Task: estimate the rev-vdW-DF2 result for the reaction AlClF2* → AlClF* + F* on Al/Ru-terminated RuAl(110).
Answer: Al-F distance in the transition state (breaking bond) 2.97 Å, magnitude of the transition state's imaginary frequency (rigid slab) 15 cm-1, net Bader charge on the adsorbate in the transition state -0.34 e and zero-point correction to the forward barrier -0.02 eV